Relaxed structures from a DFT study of the etch step (*Ge)Ge(OH)3 + H2O(g) → *GeH + Ge(OH)4(g) (H2O breaking the last Ge-Ge back bond; once the site has reacted with 2 H2O) on Ge(110), with one H on each top Ge atom

They can include metastable forms, forms that only their symmetry keeps from distorting, and reference structures, such as a clean host or a free molecule. Many lattices were held, and may come from another functional. Learned potentials proposed many of the starting structures, and made any amorphous part.

A slab (60 Ge, 26 H and 2 O atoms), relaxed in r2SCAN+rVV10 with the first 24 atoms held:
88
Lattice="11.9997 0 0 0 11.3135 0 0 0 25" pbc="T T F"
H 2 0.518 6
H 6 0.518 6
H 10 0.518 6
H 0 3.724 6
H 4 3.724 6
H 8 3.724 6
H 2 6.175 6
H 6 6.175 6
H 10 6.175 6
H 0 9.381 6
H 4 9.381 6
H 8 9.381 6
Ge 2 1.414 7.253
Ge 6 1.414 7.253
Ge 10 1.414 7.253
Ge 0 2.828 7.253
Ge 4 2.828 7.253
Ge 8 2.828 7.253
Ge 2 7.071 7.253
Ge 6 7.071 7.253
Ge 10 7.071 7.253
Ge 0 8.485 7.253
Ge 4 8.485 7.253
Ge 8 8.485 7.253
Ge 9.989 0.005 9.231
Ge 0.002 4.237 9.234
Ge 4.008 4.235 9.236
Ge 9.999 5.644 9.229
Ge 2.003 5.654 9.233
Ge 6.002 5.657 9.238
Ge 4.009 9.902 9.239
Ge 7.995 9.904 9.245
Ge 11.985 9.914 9.225
Ge 2.003 11.303 9.231
Ge 5.997 0.015 9.273
Ge 7.994 4.231 9.251
Ge 2.009 1.392 11.229
Ge 9.997 1.394 11.242
Ge 0.008 2.8 11.214
Ge 3.996 2.825 11.236
Ge 10.001 7.048 11.226
Ge 1.976 7.137 11.177
Ge 6.013 7.076 11.229
Ge 4.012 8.499 11.241
Ge 8.019 8.478 11.237
Ge 11.973 8.516 11.22
Ge 6.003 1.393 11.328
Ge 7.996 2.809 11.255
Ge 3.889 4.377 13.113
Ge 0.006 4.232 13.178
Ge 9.987 5.589 13.193
Ge 5.967 5.653 13.21
Ge 1.917 5.758 13.154
Ge 0.014 9.899 13.245
Ge 2.028 11.308 13.243
Ge 10.008 11.3 13.249
Ge 7.952 4.207 13.255
Ge 8.043 9.818 13.284
Ge 4.016 9.873 13.273
Ge 6.049 11.239 13.34
H 5.21 2.402 14.75
Ge 3.853 3.043 15.1
Ge 2.047 1.45 15.201
Ge 10.078 1.482 15.183
Ge 0.069 2.846 15.174
Ge 5.994 7.024 15.216
Ge 10.049 6.963 15.177
Ge 1.987 7.078 15.2
Ge 8.052 8.315 15.231
Ge 4.008 8.43 15.239
Ge 11.981 8.445 15.205
Ge 8.053 2.836 15.287
Ge 6.445 0.993 15.558
H 0.041 3.757 16.426
H 4.036 3.851 16.386
H 1.964 6.103 16.403
H 5.971 6.087 16.449
H 10.108 6.054 16.429
H 2.079 0.617 16.497
H 10.134 0.578 16.452
H 8.114 3.755 16.524
H 4.005 9.334 16.495
H 11.925 9.337 16.472
H 8.136 9.062 16.569
H 8.304 11.25 16.581
O 5.016 0.998 16.658
O 7.344 11.192 16.665
H 5.276 0.477 17.43

A slab (60 Ge, 28 H and 3 O atoms), relaxed in r2SCAN+rVV10 with the first 24 atoms held:
91
Lattice="11.9997 0 0 0 11.3135 0 0 0 25" pbc="T T F"
H 2 0.518 6
H 6 0.518 6
H 10 0.518 6
H 0 3.724 6
H 4 3.724 6
H 8 3.724 6
H 2 6.175 6
H 6 6.175 6
H 10 6.175 6
H 0 9.381 6
H 4 9.381 6
H 8 9.381 6
Ge 2 1.414 7.253
Ge 6 1.414 7.253
Ge 10 1.414 7.253
Ge 0 2.828 7.253
Ge 4 2.828 7.253
Ge 8 2.828 7.253
Ge 2 7.071 7.253
Ge 6 7.071 7.253
Ge 10 7.071 7.253
Ge 0 8.485 7.253
Ge 4 8.485 7.253
Ge 8 8.485 7.253
Ge 9.984 0.002 9.231
Ge 0 4.234 9.228
Ge 4.015 4.23 9.236
Ge 2.004 5.649 9.224
Ge 9.997 5.644 9.227
Ge 6.003 5.66 9.243
Ge 4.012 9.907 9.241
Ge 7.992 9.906 9.24
Ge 11.991 9.927 9.215
Ge 2.009 11.307 9.226
Ge 6.001 0.02 9.305
Ge 7.988 4.225 9.255
Ge 2.014 1.389 11.224
Ge 9.987 1.38 11.247
Ge 3.998 2.826 11.242
Ge 11.997 2.773 11.182
Ge 1.979 7.135 11.159
Ge 6.011 7.079 11.238
Ge 10.021 7.092 11.189
Ge 4.012 8.497 11.234
Ge 8.012 8.487 11.228
Ge 11.989 8.541 11.206
Ge 8.001 2.816 11.274
Ge 6.001 1.398 11.402
Ge 0.003 4.213 13.118
Ge 3.923 4.363 13.12
Ge 10.035 5.642 13.133
Ge 1.918 5.69 13.08
Ge 2.014 0.001 13.242
Ge 8.014 4.287 13.218
Ge 5.984 5.676 13.233
Ge 0.005 9.912 13.239
Ge 9.997 0.006 13.28
Ge 3.965 9.831 13.294
Ge 8.058 9.806 13.292
Ge 6.027 11.166 13.443
H 5.204 2.162 14.643
Ge 3.949 2.936 15.041
Ge 0.063 2.862 15.12
Ge 1.915 6.957 15.116
Ge 10.072 6.973 15.146
Ge 2.04 1.476 15.18
Ge 10.082 1.482 15.23
Ge 3.885 8.336 15.227
Ge 8.065 8.303 15.229
Ge -0.001 8.437 15.175
Ge 8.294 3.123 15.333
Ge 5.969 7.053 15.255
H 6.905 2.61 15.745
Ge 6.169 0.159 15.978
H 4.218 3.724 16.329
H 1.863 5.996 16.33
H 0.064 3.798 16.356
H 8.677 4.175 16.396
H 10.167 6.062 16.392
H 2.053 0.633 16.473
H 10.285 0.642 16.505
H 5.973 6.093 16.473
H 8.273 9.136 16.511
H 3.533 9.167 16.484
H 0.008 9.298 16.463
O 7.77 0.495 16.711
O 5.878 9.854 16.703
O 4.997 1.071 16.992
H 8.03 11.001 17.177
H 5.159 9.965 17.339
H 5.445 1.808 17.426

A slab (60 Ge, 28 H and 3 O atoms), relaxed in r2SCAN+rVV10 with the first 24 atoms held:
91
Lattice="11.9997 0 0 0 11.3135 0 0 0 25" pbc="T T F"
H 2 0.518 6
H 6 0.518 6
H 10 0.518 6
H 0 3.724 6
H 4 3.724 6
H 8 3.724 6
H 2 6.175 6
H 6 6.175 6
H 10 6.175 6
H 0 9.381 6
H 4 9.381 6
H 8 9.381 6
Ge 2 1.414 7.253
Ge 6 1.414 7.253
Ge 10 1.414 7.253
Ge 0 2.828 7.253
Ge 4 2.828 7.253
Ge 8 2.828 7.253
Ge 2 7.071 7.253
Ge 6 7.071 7.253
Ge 10 7.071 7.253
Ge 0 8.485 7.253
Ge 4 8.485 7.253
Ge 8 8.485 7.253
Ge 9.986 0.003 9.232
Ge 0.001 4.236 9.226
Ge 4.016 4.23 9.24
Ge 2.004 5.648 9.225
Ge 9.998 5.645 9.227
Ge 6.004 5.658 9.24
Ge 4.01 9.907 9.235
Ge 7.992 9.907 9.239
Ge 11.993 9.927 9.216
Ge 2.01 11.31 9.226
Ge 5.999 0.019 9.308
Ge 7.988 4.225 9.254
Ge 2.016 1.397 11.222
Ge 9.989 1.389 11.243
Ge 0 2.78 11.184
Ge 1.978 7.121 11.169
Ge 6.009 7.076 11.233
Ge 10.024 7.095 11.189
Ge 4.009 8.486 11.216
Ge 8.011 8.484 11.22
Ge 11.994 8.541 11.209
Ge 3.999 2.834 11.254
Ge 7.997 2.815 11.273
Ge 5.995 1.399 11.409
Ge 0.003 4.213 13.127
Ge 10.039 5.648 13.133
Ge 1.928 5.684 13.104
Ge 2.017 0.004 13.234
Ge 3.935 4.348 13.156
Ge 8.008 4.304 13.203
Ge 5.982 5.688 13.236
Ge 0.003 9.924 13.236
Ge 9.987 0.013 13.271
Ge 3.952 9.812 13.268
Ge 8.055 9.811 13.274
Ge 6.008 11.143 13.44
H 5.256 2.218 14.813
Ge 0.052 2.847 15.123
Ge 3.95 2.955 15.112
Ge 1.92 6.975 15.131
Ge 10.086 6.986 15.14
Ge 2.043 1.477 15.174
Ge 10.053 1.484 15.223
Ge 8.084 8.321 15.21
Ge 3.889 8.355 15.226
Ge 0.005 8.454 15.172
Ge 8.333 3.203 15.338
Ge 5.976 7.078 15.25
H 6.972 2.816 15.942
Ge 6.062 0.09 15.99
H 8.896 4.278 16.294
H 0.054 3.781 16.36
H 4.111 3.777 16.392
H 1.861 6.026 16.353
H 10.186 6.098 16.401
H 3.596 9.248 16.446
H 2.012 0.619 16.459
H 10.187 0.64 16.504
H 5.984 6.121 16.471
H 8.33 9.196 16.463
H 11.993 9.312 16.46
O 7.631 0.446 16.79
O 5.845 9.804 16.795
O 4.836 1.022 16.918
H 7.555 1.269 17.287
H 6.661 9.679 17.3
H 4.513 0.422 17.603

A slab (60 Ge, 28 H and 3 O atoms), relaxed in r2SCAN+rVV10 with the first 24 atoms held:
91
Lattice="11.9997 0 0 0 11.3135 0 0 0 25" pbc="T T F"
H 2 0.518 6
H 6 0.518 6
H 10 0.518 6
H 0 3.724 6
H 4 3.724 6
H 8 3.724 6
H 2 6.175 6
H 6 6.175 6
H 10 6.175 6
H 0 9.381 6
H 4 9.381 6
H 8 9.381 6
Ge 2 1.414 7.253
Ge 6 1.414 7.253
Ge 10 1.414 7.253
Ge 0 2.828 7.253
Ge 4 2.828 7.253
Ge 8 2.828 7.253
Ge 2 7.071 7.253
Ge 6 7.071 7.253
Ge 10 7.071 7.253
Ge 0 8.485 7.253
Ge 4 8.485 7.253
Ge 8 8.485 7.253
Ge 9.985 0.003 9.233
Ge 4.015 4.231 9.24
Ge 11.997 4.235 9.226
Ge 2.001 5.646 9.224
Ge 9.995 5.645 9.228
Ge 6.005 5.658 9.24
Ge 4.011 9.906 9.234
Ge 7.992 9.906 9.241
Ge 11.993 9.927 9.215
Ge 2.01 11.309 9.223
Ge 6 0.019 9.308
Ge 7.987 4.222 9.258
Ge 2.017 1.397 11.216
Ge 9.99 1.388 11.246
Ge 0 2.781 11.184
Ge 1.976 7.12 11.165
Ge 6.014 7.075 11.233
Ge 10.025 7.094 11.193
Ge 4.008 8.478 11.207
Ge 8.014 8.487 11.226
Ge 11.993 8.543 11.209
Ge 4 2.833 11.252
Ge 7.999 2.814 11.281
Ge 5.995 1.398 11.409
Ge 0.006 4.211 13.13
Ge 10.039 5.645 13.138
Ge 1.929 5.682 13.099
Ge 2.021 0.003 13.224
Ge 3.937 4.346 13.154
Ge 8.009 4.294 13.219
Ge 5.984 5.681 13.232
Ge 0.002 9.932 13.233
Ge 9.988 0.022 13.284
Ge 3.947 9.803 13.254
Ge 8.054 9.818 13.284
Ge 5.993 11.136 13.43
H 5.296 2.265 14.863
Ge 0.077 2.841 15.125
Ge 3.961 2.968 15.121
Ge 1.92 6.974 15.125
Ge 10.094 6.997 15.139
Ge 2.069 1.47 15.166
Ge 10.068 1.491 15.24
Ge 5.972 7.07 15.247
Ge 8.081 8.314 15.211
Ge 3.889 8.351 15.217
Ge 0.011 8.464 15.168
Ge 8.369 3.23 15.372
Ge 6.032 0.095 15.969
H 7.028 2.906 16.049
H 9.003 4.328 16.257
H 1.859 6.028 16.349
H 2.04 0.609 16.449
H 0.092 3.78 16.358
H 4.069 3.806 16.396
H 10.204 6.122 16.408
H 3.59 9.247 16.433
H 10.216 0.64 16.516
H 5.977 6.114 16.468
H 8.313 9.177 16.477
H 0.002 9.319 16.458
O 7.652 0.464 16.646
O 5.819 9.827 16.813
O 4.867 1.047 16.952
H 6.679 9.654 17.222
H 7.564 1.148 17.321
H 4.535 0.438 17.625

A slab (60 Ge, 28 H and 3 O atoms), relaxed in r2SCAN+rVV10 with the first 24 atoms held:
91
Lattice="11.9997 0 0 0 11.3135 0 0 0 27.5" pbc="T T F"
H 2 0.518 6
H 6 0.518 6
H 10 0.518 6
H 0 3.724 6
H 4 3.724 6
H 8 3.724 6
H 2 6.175 6
H 6 6.175 6
H 10 6.175 6
H 0 9.381 6
H 4 9.381 6
H 8 9.381 6
Ge 2 1.414 7.253
Ge 6 1.414 7.253
Ge 10 1.414 7.253
Ge 0 2.828 7.253
Ge 4 2.828 7.253
Ge 8 2.828 7.253
Ge 2 7.071 7.253
Ge 6 7.071 7.253
Ge 10 7.071 7.253
Ge 0 8.485 7.253
Ge 4 8.485 7.253
Ge 8 8.485 7.253
Ge 9.983 0.002 9.23
Ge 0.001 4.235 9.226
Ge 4.016 4.232 9.233
Ge 2.005 5.65 9.226
Ge 9.996 5.642 9.225
Ge 6.004 5.659 9.241
Ge 4.011 9.908 9.238
Ge 7.99 9.907 9.237
Ge 11.99 9.927 9.213
Ge 2.008 11.307 9.226
Ge 5.999 0.02 9.305
Ge 7.988 4.222 9.255
Ge 2.014 1.393 11.22
Ge 9.986 1.385 11.241
Ge 3.998 2.831 11.239
Ge 11.997 2.777 11.183
Ge 1.979 7.133 11.162
Ge 6.013 7.078 11.234
Ge 10.02 7.087 11.188
Ge 4.012 8.494 11.228
Ge 8.014 8.485 11.221
Ge 11.988 8.537 11.202
Ge 7.997 2.815 11.276
Ge 5.998 1.398 11.4
Ge 0.002 4.215 13.121
Ge 3.921 4.364 13.122
Ge 10.031 5.64 13.134
Ge 1.916 5.694 13.089
Ge 2.015 0.002 13.234
Ge 8.01 4.285 13.22
Ge 5.983 5.676 13.23
Ge 0.004 9.915 13.23
Ge 9.995 0.009 13.272
Ge 3.964 9.826 13.287
Ge 8.059 9.805 13.284
Ge 6.024 11.161 13.433
H 5.22 2.169 14.648
Ge 3.954 2.939 15.047
Ge 0.065 2.859 15.12
Ge 1.914 6.962 15.125
Ge 10.076 6.976 15.141
Ge 2.044 1.475 15.173
Ge 10.081 1.481 15.224
Ge 3.888 8.336 15.226
Ge 8.069 8.304 15.222
Ge 0 8.444 15.17
Ge 8.3 3.129 15.338
Ge 5.972 7.053 15.253
H 6.914 2.631 15.777
Ge 6.168 0.151 15.967
H 4.214 3.731 16.343
H 1.858 6.003 16.339
H 0.067 3.793 16.357
H 8.708 4.188 16.384
H 10.172 6.07 16.39
H 2.054 0.627 16.463
H 10.285 0.637 16.496
H 5.978 6.093 16.47
H 8.277 9.136 16.506
H 3.539 9.172 16.481
H 0.001 9.306 16.458
O 7.771 0.49 16.693
O 5.885 9.847 16.697
O 4.999 1.065 16.984
H 8.037 10.993 17.15
H 5.157 9.953 17.323
H 5.456 1.783 17.439

A slab (60 Ge, 30 H and 4 O atoms), relaxed in r2SCAN+rVV10 with the first 24 atoms held:
94
Lattice="11.9997 0 0 0 11.3135 0 0 0 27.5" pbc="T T F"
H 2 0.518 6
H 6 0.518 6
H 10 0.518 6
H 0 3.724 6
H 4 3.724 6
H 8 3.724 6
H 2 6.175 6
H 6 6.175 6
H 10 6.175 6
H 0 9.381 6
H 4 9.381 6
H 8 9.381 6
Ge 2 1.414 7.253
Ge 6 1.414 7.253
Ge 10 1.414 7.253
Ge 0 2.828 7.253
Ge 4 2.828 7.253
Ge 8 2.828 7.253
Ge 2 7.071 7.253
Ge 6 7.071 7.253
Ge 10 7.071 7.253
Ge 0 8.485 7.253
Ge 4 8.485 7.253
Ge 8 8.485 7.253
Ge 9.984 0.001 9.23
Ge 0 4.236 9.226
Ge 4.015 4.23 9.233
Ge 2.006 5.649 9.225
Ge 9.995 5.642 9.225
Ge 6.002 5.66 9.242
Ge 4.009 9.907 9.24
Ge 7.99 9.906 9.24
Ge 11.991 9.926 9.215
Ge 2.007 11.308 9.227
Ge 5.999 0.018 9.307
Ge 7.986 4.224 9.253
Ge 2.012 1.389 11.226
Ge 9.986 1.383 11.241
Ge 4 2.824 11.236
Ge 11.996 2.775 11.181
Ge 1.979 7.132 11.162
Ge 6.004 7.079 11.236
Ge 10.018 7.093 11.185
Ge 4.009 8.502 11.236
Ge 8.007 8.483 11.225
Ge 11.988 8.535 11.202
Ge 7.998 2.816 11.272
Ge 6.001 1.395 11.407
Ge 0.001 4.215 13.116
Ge 3.927 4.369 13.11
Ge 10.037 5.646 13.127
Ge 1.917 5.692 13.087
Ge 8.017 4.295 13.208
Ge 5.987 5.681 13.235
Ge 0.004 9.9 13.238
Ge 2.009 11.312 13.244
Ge 3.962 9.827 13.306
Ge 8.058 9.801 13.288
Ge 9.998 11.309 13.265
Ge 6.027 11.16 13.445
H 5.146 2.093 14.613
Ge 3.922 2.929 15.019
Ge 0.038 2.866 15.121
Ge 1.924 6.958 15.123
Ge 10.073 6.968 15.144
Ge 2.009 1.476 15.183
Ge 10.07 1.473 15.21
Ge 8.069 8.299 15.228
Ge 0.002 8.429 15.18
Ge 8.269 3.094 15.303
Ge 5.966 7.055 15.261
Ge 3.888 8.345 15.251
H 6.874 2.537 15.635
Ge 6.188 0.147 15.98
H 4.254 3.692 16.319
H 1.863 5.986 16.329
H 0.027 3.794 16.362
H 8.585 4.115 16.417
H 10.153 6.046 16.384
H 2.044 0.639 16.481
H 10.272 0.634 16.486
H 5.981 6.088 16.473
H 8.29 9.126 16.514
H 3.532 9.162 16.505
H 0.003 9.296 16.464
O 5.862 9.836 16.627
O 7.766 0.497 16.761
O 5.043 1.096 17.027
H 8.095 10.972 17.112
H 5.431 1.951 17.251
H 5.33 9.903 17.452
H 4.4 0.038 18.383
O 4.264 10.472 18.789
H 4.629 10.534 19.676

A slab (60 Ge, 30 H and 4 O atoms), relaxed in r2SCAN+rVV10 with the first 24 atoms held:
94
Lattice="11.9997 0 0 0 11.3135 0 0 0 27.5" pbc="T T F"
H 2 0.518 6
H 6 0.518 6
H 10 0.518 6
H 0 3.724 6
H 4 3.724 6
H 8 3.724 6
H 2 6.175 6
H 6 6.175 6
H 10 6.175 6
H 0 9.381 6
H 4 9.381 6
H 8 9.381 6
Ge 2 1.414 7.253
Ge 6 1.414 7.253
Ge 10 1.414 7.253
Ge 0 2.828 7.253
Ge 4 2.828 7.253
Ge 8 2.828 7.253
Ge 2 7.071 7.253
Ge 6 7.071 7.253
Ge 10 7.071 7.253
Ge 0 8.485 7.253
Ge 4 8.485 7.253
Ge 8 8.485 7.253
Ge 2.006 0.003 9.238
Ge 9.998 0.003 9.237
Ge 0.004 4.244 9.236
Ge 3.998 4.231 9.247
Ge 7.995 4.23 9.25
Ge 5.996 5.641 9.225
Ge 9.996 5.646 9.23
Ge 2.004 5.657 9.239
Ge 0.001 9.91 9.229
Ge 4.008 9.901 9.234
Ge 7.99 9.912 9.227
Ge 5.995 0.019 9.263
Ge 2.009 1.411 11.24
Ge 9.996 1.42 11.23
Ge 0.002 2.825 11.226
Ge 4.028 2.805 11.239
Ge 7.969 2.799 11.24
Ge 2.004 7.08 11.228
Ge 5.983 7.057 11.213
Ge 10.01 7.077 11.215
Ge 0.006 8.494 11.219
Ge 4.003 8.502 11.239
Ge 7.989 8.461 11.201
Ge 5.995 1.34 11.337
Ge 7.878 10.009 13.121
Ge 0.015 4.222 13.236
Ge 3.987 4.226 13.235
Ge 7.999 4.232 13.23
Ge 5.996 5.637 13.206
Ge 10.002 5.639 13.187
Ge 2 5.661 13.216
Ge 0.011 9.915 13.206
Ge 4.116 9.951 13.207
Ge 2.049 11.283 13.217
Ge 9.98 11.281 13.197
Ge 5.984 0.233 13.559
Ge 7.994 8.317 14.856
Ge 2.011 1.383 15.198
Ge 9.995 1.404 15.164
Ge 0.011 2.751 15.189
Ge 2.004 7.084 15.196
Ge 5.949 7.063 15.209
Ge 10.054 7.084 15.186
Ge 0.028 8.501 15.185
Ge 3.982 8.5 15.17
Ge 3.768 3.037 15.35
Ge 8.235 3.053 15.347
H 5.086 2.462 15.878
H 6.92 2.487 15.888
H 6.082 0.308 16.004
H 7.971 9.579 16.339
H 10.008 0.503 16.438
H 3.286 4.094 16.372
H 8.745 4.093 16.374
H 2.006 0.495 16.468
H 11.986 3.642 16.458
H 1.978 6.212 16.473
H 6.087 6.171 16.463
H 9.936 6.235 16.471
H 3.993 9.351 16.459
H 11.996 9.378 16.462
O 6.068 0.167 16.977
Ge 7.213 10.262 17.564
H 4.496 11.178 18.111
H 8.933 0.331 18.194
O 6.36 9.022 18.432
O 8.394 10.982 18.646
H 5.48 9.381 18.686
O 4.114 10.603 18.796
H 4.069 11.144 19.591

A slab (60 Ge, 30 H and 4 O atoms), relaxed in r2SCAN+rVV10 with the first 24 atoms held:
94
Lattice="11.9997 0 0 0 11.3135 0 0 0 27.5" pbc="T T F"
H 2 0.518 6
H 6 0.518 6
H 10 0.518 6
H 0 3.724 6
H 4 3.724 6
H 8 3.724 6
H 2 6.175 6
H 6 6.175 6
H 10 6.175 6
H 0 9.381 6
H 4 9.381 6
H 8 9.381 6
Ge 2 1.414 7.253
Ge 6 1.414 7.253
Ge 10 1.414 7.253
Ge 0 2.828 7.253
Ge 4 2.828 7.253
Ge 8 2.828 7.253
Ge 2 7.071 7.253
Ge 6 7.071 7.253
Ge 10 7.071 7.253
Ge 0 8.485 7.253
Ge 4 8.485 7.253
Ge 8 8.485 7.253
Ge 2.007 0.001 9.238
Ge 9.996 0.003 9.238
Ge 0.004 4.245 9.234
Ge 4 4.232 9.248
Ge 7.995 4.235 9.248
Ge 5.996 5.645 9.229
Ge 9.998 5.648 9.233
Ge 2.005 5.656 9.238
Ge 0.001 9.91 9.23
Ge 4.009 9.9 9.235
Ge 7.991 9.906 9.227
Ge 5.998 0.016 9.261
Ge 2.009 1.412 11.236
Ge 9.996 1.425 11.23
Ge 0.006 2.825 11.223
Ge 4.024 2.808 11.242
Ge 7.971 2.807 11.239
Ge 2.005 7.077 11.23
Ge 5.988 7.057 11.22
Ge 10.007 7.075 11.22
Ge 0.004 8.49 11.218
Ge 4.005 8.497 11.237
Ge 7.99 8.466 11.21
Ge 5.996 1.351 11.325
Ge 7.881 10.022 13.123
Ge 0.013 4.218 13.235
Ge 3.994 4.226 13.242
Ge 7.999 4.237 13.231
Ge 5.996 5.646 13.222
Ge 10.008 5.639 13.196
Ge 2.002 5.655 13.221
Ge 0.004 9.916 13.201
Ge 4.109 9.958 13.196
Ge 2.04 11.285 13.212
Ge 9.979 11.296 13.201
Ge 5.978 0.237 13.538
Ge 8.009 8.348 14.883
Ge 1.999 1.382 15.194
Ge 9.998 1.386 15.188
Ge 0.001 2.749 15.19
Ge 2 7.09 15.196
Ge 5.961 7.081 15.217
Ge 10.053 7.079 15.189
Ge 0.02 8.503 15.183
Ge 3.981 8.503 15.159
Ge 8.248 3.046 15.341
Ge 3.762 3.027 15.352
H 6.154 0.121 15.916
H 5.078 2.437 15.873
H 6.921 2.493 15.88
H 8.058 9.531 16.316
H 3.294 4.079 16.386
H 8.737 4.095 16.369
H 3.973 9.377 16.444
H 1.988 0.489 16.46
H 9.992 0.492 16.453
H 11.994 3.645 16.456
H 1.987 6.23 16.481
H 6.079 6.194 16.479
H 9.952 6.236 16.479
H 11.991 9.384 16.456
O 6.241 11.256 16.885
H 6.589 0.764 17.259
Ge 7.71 9.638 17.885
H 5.452 9.398 17.975
O 6.19 8.883 18.327
O 8.909 8.532 18.591
O 8.182 11.181 18.608
H 8.514 7.684 18.823
H 8.898 11.019 19.234

A slab (60 Ge, 30 H and 4 O atoms), relaxed in r2SCAN+rVV10 with the first 24 atoms held:
94
Lattice="11.9997 0 0 0 11.3135 0 0 0 27.5" pbc="T T F"
H 2 0.518 6
H 6 0.518 6
H 10 0.518 6
H 0 3.724 6
H 4 3.724 6
H 8 3.724 6
H 2 6.175 6
H 6 6.175 6
H 10 6.175 6
H 0 9.381 6
H 4 9.381 6
H 8 9.381 6
Ge 2 1.414 7.253
Ge 6 1.414 7.253
Ge 10 1.414 7.253
Ge 0 2.828 7.253
Ge 4 2.828 7.253
Ge 8 2.828 7.253
Ge 2 7.071 7.253
Ge 6 7.071 7.253
Ge 10 7.071 7.253
Ge 0 8.485 7.253
Ge 4 8.485 7.253
Ge 8 8.485 7.253
Ge 2.004 0 9.238
Ge 9.996 0 9.237
Ge 0.001 4.244 9.234
Ge 4.001 4.242 9.246
Ge 7.997 4.243 9.246
Ge 2 5.657 9.237
Ge 5.999 5.657 9.241
Ge 9.999 5.655 9.235
Ge 0 9.905 9.234
Ge 3.999 9.895 9.239
Ge 8 9.896 9.238
Ge 5.999 11.305 9.222
Ge 2.006 1.415 11.232
Ge 5.999 1.399 11.206
Ge 9.996 1.415 11.232
Ge 0.001 2.824 11.225
Ge 4.009 2.827 11.248
Ge 7.991 2.825 11.246
Ge 1.995 7.071 11.23
Ge 5.999 7.063 11.244
Ge 10.004 7.069 11.226
Ge 0 8.492 11.227
Ge 3.999 8.483 11.241
Ge 7.999 8.483 11.239
Ge 2.008 0.002 13.228
Ge 9.992 0.001 13.225
Ge 0.003 4.216 13.23
Ge 7.994 4.241 13.248
Ge 1.994 5.646 13.215
Ge 10.008 5.638 13.206
Ge 0 9.91 13.22
Ge 3.998 9.894 13.244
Ge 8.003 9.892 13.241
Ge 6.001 11.283 13.17
Ge 4.006 4.245 13.25
Ge 6.001 5.672 13.264
H 5.998 0.948 14.352
Ge 1.989 1.401 15.22
Ge 10.011 1.395 15.217
Ge 11.998 2.773 15.203
Ge 1.98 7.068 15.193
Ge 10.016 7.064 15.178
Ge 3.975 8.457 15.218
Ge 8.027 8.457 15.213
Ge 11.997 8.471 15.182
Ge 6.003 7.104 15.25
Ge 3.762 3.033 15.354
Ge 8.241 3.032 15.354
H 5.083 2.424 15.854
H 6.924 2.431 15.864
H 3.341 4.073 16.415
H 8.68 4.075 16.405
H 10.044 6.183 16.45
H 11.986 9.362 16.45
H 1.985 0.499 16.476
H 10.011 0.493 16.473
H 5.896 0.698 16.487
H 11.995 3.68 16.459
H 1.947 6.185 16.464
H 6.004 6.187 16.499
H 3.892 9.345 16.487
H 8.132 9.348 16.472
O 6.054 11.07 16.64
H 5.171 8.831 18.097
Ge 6.397 10.739 18.336
O 5.971 9.054 18.591
H 8.601 10.168 18.589
O 8.067 10.929 18.847
O 5.476 0.612 19.247
H 5.863 0.77 20.114

A slab (60 Ge, 30 H and 4 O atoms), relaxed in r2SCAN+rVV10 with the first 24 atoms held:
94
Lattice="11.9997 0 0 0 11.3135 0 0 0 27.5" pbc="T T F"
H 2 0.518 6
H 6 0.518 6
H 10 0.518 6
H 0 3.724 6
H 4 3.724 6
H 8 3.724 6
H 2 6.175 6
H 6 6.175 6
H 10 6.175 6
H 0 9.381 6
H 4 9.381 6
H 8 9.381 6
Ge 2 1.414 7.253
Ge 6 1.414 7.253
Ge 10 1.414 7.253
Ge 0 2.828 7.253
Ge 4 2.828 7.253
Ge 8 2.828 7.253
Ge 2 7.071 7.253
Ge 6 7.071 7.253
Ge 10 7.071 7.253
Ge 0 8.485 7.253
Ge 4 8.485 7.253
Ge 8 8.485 7.253
Ge 2.013 0.001 9.228
Ge 7.983 4.225 9.239
Ge 11.996 4.238 9.226
Ge 2.004 5.639 9.224
Ge 9.991 5.65 9.229
Ge 5.999 5.657 9.24
Ge 0.005 9.925 9.215
Ge 4.009 9.91 9.23
Ge 7.989 9.912 9.235
Ge 9.991 11.311 9.228
Ge 5.999 0.024 9.316
Ge 4.015 4.222 9.253
Ge 2.01 1.391 11.232
Ge 9.984 1.397 11.226
Ge -0.001 2.783 11.183
Ge 1.985 7.091 11.182
Ge 5.997 7.076 11.233
Ge 10.02 7.127 11.173
Ge 0.012 8.53 11.201
Ge 3.997 8.481 11.2
Ge 7.99 8.502 11.224
Ge 3.999 2.821 11.274
Ge 7.993 2.829 11.254
Ge 5.992 1.395 11.433
Ge 0.009 4.218 13.127
Ge 8.068 4.353 13.149
Ge 1.967 5.657 13.134
Ge 10.076 5.683 13.103
Ge 2.002 0 13.248
Ge 10.001 0.008 13.244
Ge 3.977 4.297 13.212
Ge 6.009 5.678 13.233
Ge 3.93 9.797 13.249
Ge 11.998 9.901 13.231
Ge 8.036 9.85 13.276
Ge 5.954 11.144 13.496
H 6.893 2.005 14.544
Ge 8.061 2.874 15.042
Ge 0 2.853 15.125
Ge 10.092 6.966 15.135
Ge 1.974 1.455 15.208
Ge 10.019 1.477 15.188
Ge 1.934 6.974 15.154
Ge 6.001 7.08 15.24
Ge 3.912 8.344 15.204
Ge 8.11 8.325 15.178
Ge 0.011 8.443 15.185
Ge 3.789 3.06 15.291
H 5.2 2.516 15.545
Ge 5.828 0.096 16.091
H 7.677 3.617 16.333
H 0.005 3.782 16.365
H 3.491 4.056 16.432
H 10.113 6.017 16.359
H 1.868 6.053 16.393
H 8.403 9.202 16.433
H 3.684 9.263 16.417
H 1.824 0.591 16.474
H 10.026 0.621 16.471
H 6.009 6.147 16.477
H 0.003 9.311 16.466
O 7.207 0.945 16.885
O 6.016 9.805 16.942
O 4.382 0.669 16.952
H 6.956 9.705 17.152
H 4.128 0.02 17.645
H 6.841 1.489 17.594
H 4.861 9.674 18.363
O 4.063 9.957 18.853
H 4.36 10.161 19.744
